First-principles data

compound; symmetry; system; functional; remark; ionization potential (IP) [eV]
hexagonal AsSeCl; P6₃mc, no. 186; 2D form, layer count 2; LDA; doubtful; 6.76